First-principles data

Compound  Space group  Case  Method  Remark  Surface formation energy [J m-2]  observed
ScCrTeO6(10-12) surface  No. 163  -  r2SCAN+U  -  1.30  -
Fe3CoSi4(10-11) surface  No. 143  -  DFT-PBEsol  -  2.46  -
NdCu2BS4(10-12) surface  No. 152  -  DFT-r2SCAN  -  0.64  -
ReB(11-20) surface  No. 187  -  DFT-PBEsol  -  3.91  -
BaPbLa2Ga2O8(111) surface  No. 4  -  DFT-r2SCAN  -  0.91  -
Ga3OCl4(010) surface  No. 2  -  r2SCAN+rVV10  -  0.11  -
Sr3CaB8O16(101) surface  No. 3  -  DFT-r2SCAN  -  0.68  -
Tl2Ca2O5  Cmc21  (132) surface  DFT-r2SCAN  -  0.87  -
Cr3CoBe3B2(21-30) surface  No. 189  -  DFT-PBEsol  -  3.33  -
DyCo2B2  I4/mmm  (001) surface, another cut, no spin  DFT-r2SCAN  -  2.12  -
Ti3Ru2OsP3  Pnma  (230) surface  r2SCAN+rVV10  -  2.27  -
Cu3Ti-type Cu3Sn(021) surface  -  -  DFT-r2SCAN  -  0.94  -
Ho6WO12(0001) surface  No. 148  -  DFT-r2SCAN  -  0.94  -
MgZn7Se8(331) surface  No. 216  -  DFT-r2SCAN  -  0.58  -
SrZn2Sb2(103) surface  No. 129  -  r2SCAN+rVV10  -  0.61  -
beryllium monoxide(10-10) surface  No. 186  -  DFT-r2SCAN  -  1.86  -
Cu3Ge15O26  Pm  (001) surface  DFT-r2SCAN  -  0.29  -
BeAl2Ta2O9(01-12) surface  No. 167  -  DFT-r2SCAN  -  1.42  -
CaPt3O6  Immm  (001) surface  DFT-r2SCAN  -  1.10  -
Pt4SeS3(101) surface  No. 111  -  DFT-r2SCAN  -  1.05  -
Cs3NbTe4(101) surface  No. 62  -  r2SCAN+rVV10  -  0.26  -
SbAsO4  P21/m  (100) surface  r2SCAN+rVV10  -  0.25  -
Ba2Pd(100) surface  No. 123  -  DFT-PBEsol  -  0.54  -
tantalum(IV) carbide(10-10) surface  No. 194  -  DFT-r2SCAN  -  2.48  TaC (phase not stated): mean surface energy 1.29 J/m² (1373 K)
La2Sc2Sb3Te(01-18) surface  No. 166  -  DFT-r2SCAN  -  0.49  -
CdTe2(201) surface  No. 205  -  r2SCAN+rVV10  -  0.43  -
PoSe3(132) surface  No. 63  -  r2SCAN+rVV10  -  0.30  -
V3MoN4(001) surface  No. 42  -  DFT-r2SCAN  -  2.94  -
Sm2Au9Al3  C2/c  (001) surface  DFT-r2SCAN  -  1.07  -
Si5C2N4(13-1) surface  No. 8  -  DFT-r2SCAN  may be polar  3.17  -
FeCoSi2(10-1) surface  No. 4  -  DFT-r2SCAN  -  2.19  -
Al4GeAs2Se(211) surface  No. 82  -  DFT-r2SCAN  -  0.91  -